Computed values

Crystal  Space group  Method  Result
cesium yttrium protactinium selenide (Cs2Y2PaSe6)  C2/m  r2SCAN+rVV10  root-mean-square displacement of Cs along one axis at 0 K 0.050 Å; root-mean-square displacement of Y along one axis at 0 K 0.041 Å; root-mean-square displacement of Pa along one axis at 0 K 0.032 Å; root-mean-square displacement of Se along one axis at 0 K 0.044 Å
Zr4N  Cmce  DFT (r2SCAN)  root-mean-square displacement of Zr along one axis at 0 K 0.036 Å; root-mean-square displacement of N along one axis at 0 K 0.053 Å
wadsleyite (magnesium orthosilicate)  -  DFT (r2SCAN)  root-mean-square displacement of Mg along one axis at 0 K 0.048 Å; root-mean-square displacement of Si along one axis at 0 K 0.038 Å; root-mean-square displacement of O along one axis at 0 K 0.050 Å
Ba3MgIrO6  R-3c  DFT (r2SCAN)  root-mean-square displacement of Ba along one axis at 0 K 0.035 Å; root-mean-square displacement of Mg along one axis at 0 K 0.053 Å; root-mean-square displacement of Ir along one axis at 0 K 0.027 Å; root-mean-square displacement of O along one axis at 0 K 0.059 Å
orthorhombic gadolinium fluoride  -  DFT (r2SCAN)  root-mean-square displacement of Gd along one axis at 0 K 0.030 Å; root-mean-square displacement of F along one axis at 0 K 0.060 Å
Bi2O3 (bismuth(III) oxide)  P-421c  DFT (r2SCAN)  root-mean-square displacement of Bi along one axis at 0 K 0.033 Å; root-mean-square displacement of O along one axis at 0 K 0.066 Å
NaMg2(SO3)2(OH)·H2O  P-1  r2SCAN+rVV10  root-mean-square displacement of Na along one axis at 0 K 0.075 Å; root-mean-square displacement of Mg along one axis at 0 K 0.052 Å; root-mean-square displacement of H along one axis at 0 K 0.132 Å; root-mean-square displacement of S along one axis at 0 K 0.047 Å; root-mean-square displacement of O along one axis at 0 K 0.064 Å
Fe2BP3O12  P63/m  r2SCAN+U  root-mean-square displacement of Fe along one axis at 0 K 0.041 Å; root-mean-square displacement of B along one axis at 0 K 0.052 Å; root-mean-square displacement of P along one axis at 0 K 0.040 Å; root-mean-square displacement of O along one axis at 0 K 0.059 Å
lithium strontium phosphide (LiSrP)  P63/mmc  DFT (r2SCAN)  root-mean-square displacement of Li along one axis at 0 K 0.089 Å; root-mean-square displacement of Sr along one axis at 0 K 0.045 Å; root-mean-square displacement of P along one axis at 0 K 0.054 Å
MgNiP2O7  P-1  r2SCAN+U  root-mean-square displacement of Mg along one axis at 0 K 0.051 Å; root-mean-square displacement of Ni along one axis at 0 K 0.042 Å; root-mean-square displacement of P along one axis at 0 K 0.038 Å; root-mean-square displacement of O along one axis at 0 K 0.056 Å
HfSe3  P21/m  r2SCAN+rVV10  root-mean-square displacement of Hf along one axis at 0 K 0.031 Å; root-mean-square displacement of Se along one axis at 0 K 0.043 Å
yttrium tin telluride (Y4SnTe4)  C2/m  r2SCAN+rVV10  root-mean-square displacement of Y along one axis at 0 K 0.041 Å; root-mean-square displacement of Sn along one axis at 0 K 0.037 Å; root-mean-square displacement of Te along one axis at 0 K 0.039 Å